Computed values

With PBE0-D3(BJ)//ωB97X-D3(BJ), we obtain for gas-phase negative ion formation via e⁻ + GeF3Cl → GeF2Cl⁻ + F (remark: not checked against measurements) a minimum energy thermochemically required for the reaction at 0 K of 1.34 eV.